Calculated properties

We ran r2SCAN+rVV10 on the (102) surface of BeGeN2 (space group I-42d) and found that its surface formation energy is 2.7 J/m². When an AgMgLiSi(311) slab (space group F-43m) is calculated with r2SCAN+rVV10 (remark: perhaps lowered by a distortion), the surface formation energy is 0.8 J/m². When an AlYSeS2(111) slab (space group Pnma) is calculated with r2SCAN+rVV10, the surface formation energy is 0.8 J/m². We ran r2SCAN meta-GGA on a thallium indium diselenide(210) slab (space group Fd-3m) and found that its surface formation energy is 0.3 J/m².